Calculated properties

InP (F-43m), recoiling P atom, bonded to 4 In, 144-atom cell at 0 K, kicked along [-0.08 -1 -0.75], 33° from pointing at a bonded neighbour, on a line that passes 0.7 Å from the P atom 4.1 Å ahead, one trajectory after a recoil of 15.7 eV by r2SCAN molecular dynamics => potential energy over the perfect crystal's (at 436.54 fs) 8.87 eV, potential energy over the perfect crystal's (at 650.5 fs) 7.86 eV, potential energy over the perfect crystal's (at 976.59 fs) 8.02 eV
gas-phase dissociative electron attachment e⁻ + AlMe(dmae) → AlMe + dmae⁻, dmae: 2-dimethylaminoethoxo by CCSD(T)//ωB97X-D3(BJ) (remark: not checked against measurements) => thermochemical threshold energy at 0 K 2.32 eV
fluorinated wurtzite ZnO(10-10), with 11.9 F per nm², surface O atom (bonded to H and 3 Zn; 1.7 Å below the adsorbate-free surface's top heavy atom) beside reacted HF (split into F (on Zn) and H (on O)), coverage 0.75 per nm² by r2SCAN ΔSCF on r2SCAN+rVV10 geometries (remark: its lab check passed, but had no case like this; the surface is metastable, as it has a lower form; other products may be lower) => core-level O 1s binding energy (from the vacuum level of the adsorbate-free surface, calibrated to one measured line) 539.63 eV, core-level O 1s binding-energy shift (relative to the substrate's own line) 2.46 eV, initial-state part of the O 1s shift (relative to the substrate's own line) 1.27 eV, final-state (screening) part of the O 1s shift (relative to the substrate's own line) 1.19 eV
monoclinic Al7 Ga1 N8 (Cm, no. 8), C atom occupying a N lattice site, ordered alloy, substitution at a 2a site surrounded by 3 aluminum and 1 gallium atoms, on average 1.91 Å away by r2SCAN with HSE06 band edges (remark: a charge may not be stable; this method missed its lab check) => highest stable charge 3 e
Co_Hf defect in a free-standing 1T-HfSe2 monolayer by hybrid DFT (HSE06) (remark: such values missed their lab check) => transition level above valence band (-1/-2) 0.69 eV, transition level below conduction band (-1/-2) 0.68 eV, transition level relative to the vacuum level (-1/-2) -5.45 eV
hexagonal B2 Zr1 (P6/mmm, no. 191), Cr atom occupying a Zr lattice site, Δμ_i ≤ 0 and vacancy E_f ≥ 0 as the only bounds on the rich limits, no limits from other compounds by PBEsol on r2SCAN geometries (remark: not checked against measurements; may not be converged with the cell's size) => solution energy (Zr-rich, Cr from bulk Cr) 3.58 eV, solution energy (B-rich, Cr from bulk Cr) 0.34 eV
La substituting for Hf at the (110) twin boundary in monoclinic HfO2, substituting for Hf 1.8 Å from the boundary plane, charge -1, one solute atom per 1.15 nm² by DFT (r2SCAN) (remark: not checked against measurements; no finite-size charge correction) => segregation energy from a substitutional site in bulk HfO2 (negative if bound) -0.52 eV
cubic Mg1 Se4 Zn3 (P-43m, no. 215), Ti atom occupying a Mg lattice site, ordered alloy by r2SCAN with HSE06 band edges (remark: a further charge may be stable; this method missed its lab check) => highest stable charge 2 e, lowest stable charge 0.00 e